DFT results

PBEsol gives Fr<sub>2</sub>Ag<sub>3</sub>Cl<sub>5</sub> (space group C2/m, #12) (remark: without LO-TO splitting) a highest Γ-point phonon frequency of 212 1/cm.
PBEsol gives Mg<sub>4</sub>Zn<sub>3</sub>O<sub>7</sub> (space group I4/mmm, #139) (-4.5% biaxial strain in the (001) plane, other dimensions held) a strain energy per atom of 57.93 meV/atom and a mean in-plane stress (negative in compression) of -24.31 GPa.
PBEsol predicts that ordered Hf<sub>0.5</sub>Zr<sub>0.5</sub>B<sub>2</sub> (space group Immm, #71) has a lowest optical phonon frequency at Γ (imaginary shown as negative) of 202.3 1/cm, an electron-phonon coupling constant λ of 0.118 and an electron mean free path (EMFP) at room temperature of 49.42 nm.
r2SCAN predicts that Mo5W3 (space group Cmmm) has an average volume per atom of 15.7 Å³/atom.
MACE-MPA-0 (machine-learned potential) predicts that LaCeTiAlO<sub>6</sub> (space group R3, #146) has a maximum phonon frequency at Γ (simulation cell) of 700.0 1/cm.
HSE06 gives V8SiGe3 (space group P422) (on the lattice of Mo8SiGe3) (remark: without LO-TO splitting) a highest Γ-point phonon frequency of 390 1/cm.
PBEsol predicts that Co<sub>2</sub>AlSi<sub>2</sub> (space group P-3m1, #164) (+1.5% biaxial strain in the (10-10) plane, other dimensions held) has a lowest optical phonon frequency at Γ (imaginary shown as negative) of 200.6 1/cm.
EAM (force field) gives TaAu5 (space group C2/m) (+3% biaxial strain in the (001) plane, other dimensions held) (remark: doubtful: it relaxed to a cell whose proportions differ from the given one's by over 8%; without LO-TO splitting) a highest Γ-point phonon frequency of 113 1/cm.
MS2 predicts that Ca2CuO3 (space group Immm) (-3% uniaxial strain along [100], other dimensions held) has a density of states N(E) averaged over approximately E<sub>F</sub> ± 0.2 eV of 0.115 states/eV per atom.
r2SCAN gives Co2Zn2Ge (space group P-3m1) (-2.4% uniaxial strain along [11-20]) a lattice parameter a of 3.951 Å, a unit-cell parameter c of 4.962 Å, a theoretical density of 8.105 g/cm3, an average nearest-neighbor distance of 2.386 Å, a minimum first-shell distance around Co of 2.324 Å and a distance from Co to its farthest first-shell neighbor of 2.616 Å.
LDA gives CoFeSb (space group P4/nmm, #129) a density of states N(E) averaged over approximately E<sub>F</sub> ± 0.2 eV of 1.316 states/eV per atom, a spin polarization around the Fermi energy of -51.48 % and a max. atomic spin moment m<sub>s</sub> of 2.340 Bohr magnetons.
BLYP predicts that strontium scandate (space group Fd-3m, #227) has a formation energy from the elements of -3.67 eV per atom.